compound, symmetry, method, result
La2AgAl4Ge3, "P-4m2, no. 115", r2SCAN, field gradient Vzz (La) -3.83 ×10²¹ V/m²; field gradient's asymmetry (La) 0.29; quadrupole coupling size (La) 19.1 MHz; highest NQR line (La) 4.05 MHz; field gradient Vzz (Ag) -9.41 ×10²¹ V/m²; field gradient's asymmetry (Ag) 0.00
HfFe6Ge4Si2, P6/mmm, r2SCAN, "sizes of spin moments (with spin-orbit coupling, Fe) 2.44 μB"